Crystal	Symmetry	System	Functional	Remark	net magnetic moment μ [μ_B/atom]
Ba4FeCuO6	C2/m	-	r2SCAN+rVV10	-	0.25
NiGaO3	P63/mmc	(11-20) plane strained biaxially by +1%	r2SCAN+SOC	-	0.20
Co2AgAl	Fmmm	-	DFT (PBEsol)	doubtful: it relaxed to a cell whose proportions differ from the given one's by over 8%	0.55
Dy2AsO2	I4/mmm	-	r2SCAN meta-GGA	-	1.99